isolated neutral Ta–Hg atom pair, lowest state found, E_int/Vnn, with Vnn the nuclear repulsion energy; scalar-relativistic r2SCAN (remark: not checked against measurements; lacks spin-orbit coupling, which matters here); interatomic screening function at 1.2 Å separation: 0.00184; interatomic screening function at 1.3 Å separation: 0.00130; interatomic screening function at 1.4 Å separation: 0.000921; interatomic screening function at 1.5 Å separation: 0.000654; interatomic screening function at 1.6 Å separation: 0.000463; interatomic screening function at 1.8 Å separation: 0.000226
isolated neutral Re–Os atom pair, lowest state found, E_int/Vnn, with Vnn the nuclear repulsion energy; scalar-relativistic r2SCAN (remark: not checked against measurements; lacks spin-orbit coupling, which matters here); interatomic screening function at 1.1 Å separation: 0.00228; interatomic screening function at 1.2 Å separation: 0.00148; interatomic screening function at 1.3 Å separation: 0.000932; interatomic screening function at 1.4 Å separation: 0.000558; interatomic screening function at 1.5 Å separation: 0.000307; interatomic screening function at 1.6 Å separation: 0.000141
isolated neutral La–Re atom pair, lowest state found, E_int/Vnn, with Vnn the nuclear repulsion energy; scalar-relativistic r2SCAN (remark: not checked against measurements; r2SCAN's free La atom has a configuration that isn't the lowest in CCSD(T); lacks spin-orbit coupling, which matters here); interatomic screening function at 1.1 Å separation: 0.00342; interatomic screening function at 1.2 Å separation: 0.00230; interatomic screening function at 1.3 Å separation: 0.00151; interatomic screening function at 1.4 Å separation: 0.000970; interatomic screening function at 1.5 Å separation: 0.000592; interatomic screening function at 1.6 Å separation: 0.000331